Formula & Case & Method & Remark & Bader net atomic charge of the reacting W at the saddle point [e] & Bader net atomic charge of the reacting C at the saddle point [e] & Bader net atomic charge of the reacting S at the saddle point [e] \\
\hline
bare W(110) & reaction C3H4F3S* → C3H4F3* + S* at a full inhibitor layer of CF3C2H4SH (bound by CF3C2H4SH → C3H4SF3* + ½ H2; 6.1 per nm²), 1.48 nm² cell & r²SCAN+rVV10 & the top and products are at different molecules of the layer & 0.24 & -0.18 & -0.82 \\